Calculated properties

crystal; case; theory; closest bonding distance of adsorbate N to surface S [Å]; largest N-H bond length change, adsorbed minus free molecule [Å]
NH adsorbed on a free monolayer of MoS2; coverage 0.72 per nm², intact; r²SCAN+rVV10; 1.55; -0.018